DFT results

harmonic transition-state theory on optB88-vdW//rev-vdW-DF2 gives the reaction Ti(C2H4)CpCl2* → TiCpCl2* + C2H4* on Al-terminated Al3Ti(110) (remark: the same calculation in rev-vdW-DF2 missed its lab check on barriers) a log10(kf/s⁻¹) at 200 °C of 8.5, a log10(kf/s⁻¹) at 300 °C of 9.6, a log10(kf/s⁻¹) at 400 °C of 10.3 and a lg(k_rev/s⁻¹) at 300 °C, site-normalised, unit coverages of 4.9.